r²SCAN predicts that the (100) surface of AlN [F-43m] (19.7 Å slab, with a stepped cut in a cell of 6.18 × 6.18 Å, for the N atom 0.15 Å below the outermost atom) (remark: may depend on the slab's thickness) has a Bader charge of -2.34 e and a shortest N-Al distance of 1.789 Å.